First-principles data

1. AlN(0001) with every outermost Al atom capped by NH2 or NH3 in a 3:1 ratio, after MoOCl4 reacts at N-H* to give N-MoOCl3* and HCl, reaction MoOCl3* + H2 → MoHCl3(OH)*, 1.00 nm² surface unit cell: rev-vdW-DF2//r²SCAN+rVV10 (remark: not checked against measurements; the polar slab has an unscreened field; the precursor's own reaction is doubtful; the reference surface relaxed to a lower form) energy barrier with respect to the adsorbed state 1.98 eV, transition-state energy relative to the separated reactants 1.91 eV, ΔE_r for forming the adsorbed products from the non-interacting reactants 0.65 eV